Computed values

- Ni15O16 (space group R-3m): r²SCAN+U electron density of states mass 1.8 m_e, effective density of conduction states at 300 K 6.1e+19 per cm³, distance to the next conduction band of its spin 0.06 eV, distance to the conduction bottom of the other spin 2.47 eV, hole mass 1.4 m_e, hole density of states mass 1.8 m_e
- BiGa₈As₇ (space group F4̄3m): DFT (r2SCAN) electron effective mass 0.03 electron masses